Within binary-encounter-Bethe (BEB) theory on G0W0 levels//ωB97X-D3(BJ), gaseous AlCl2(dmae) (name: dichloro(2-dimethylaminoethoxo)aluminium) (remark: not checked against measurements) is found to have an electron energy at the peak of the ionization cross section of 74 eV.
Within binary-encounter-Bethe (BEB) theory on G0W0 levels//ωB97X-D3(BJ), gaseous TeO2(OH) (name: hydroxodioxotellurium) (remark: not checked against measurements) is found to have an electron energy at the peak of the ionization cross section of 86 eV.
Within binary-encounter-Bethe (BEB) theory on G0W0 levels//ωB97X-D3(BJ), gaseous SiMe2(SH) (name: dimethyl(sulfanyl)silicon) (remark: not checked against measurements) is found to have an electron energy at the peak of the ionization cross section of 63 eV.
Within binary-encounter-Bethe (BEB) theory on G0W0 levels//ωB97X-D3(BJ), gaseous Al(hfac) (name: (hexafluoroacetylacetonato)aluminium) (remark: not checked against measurements) is found to have an electron energy at the peak of the ionization cross section of 98 eV.
Within binary-encounter-Bethe (BEB) theory on G0W0 levels//ωB97X-D3(BJ), gaseous PbI4 (name: lead tetraiodide) (remark: not checked against measurements; too low, as an outer core shell is left out) is found to have an electron energy at the peak of the ionization cross section of 52 eV.
gaseous SiH2Br2 (name: dibromosilane) was studied in binary-encounter-Bethe (BEB) theory on G0W0 levels//ωB97X-D3(BJ) (remark: not checked against measurements), where its electron energy at the peak of the ionization cross section equals 60 eV.
gaseous POF2 (name: difluorooxophosphorus) was studied in binary-encounter-Bethe (BEB) theory on G0W0 levels//ωB97X-D3(BJ) (remark: not checked against measurements), where its electron energy at the peak of the ionization cross section equals 104 eV.
Within binary-encounter-Bethe (BEB) theory on G0W0 levels//ωB97X-D3(BJ), gaseous InCl3(py) (name: trichloro(pyridine)indium) (remark: not checked against measurements) is found to have an electron energy at the peak of the ionization cross section of 74 eV.
gaseous SiH2(NCMe) (name: (acetonitrile)dihydridosilicon) was studied in binary-encounter-Bethe (BEB) theory on G0W0 levels//ωB97X-D3(BJ) (remark: not checked against measurements), where its electron energy at the peak of the ionization cross section equals 62 eV.
Within binary-encounter-Bethe (BEB) theory on Hartree-Fock orbitals with an ωB97M-V threshold, gaseous Te(NH2)(NEt2) (name: amido(diethylamido)tellurium) (remark: not checked against measurements) is found to have an electron energy at the peak of the ionization cross section of 71 eV.
gaseous Si(O)MeF (name: fluoro(methyl)oxosilicon) was studied in binary-encounter-Bethe (BEB) theory on G0W0 levels//ωB97X-D3(BJ) (remark: not checked against measurements), where its electron energy at the peak of the ionization cross section equals 87 eV.
Within binary-encounter-Bethe (BEB) theory on G0W0 levels//ωB97X-D3(BJ), gaseous TeO(OH)2 (name: dihydroxooxotellurium) (remark: not checked against measurements) is found to have an electron energy at the peak of the ionization cross section of 84 eV.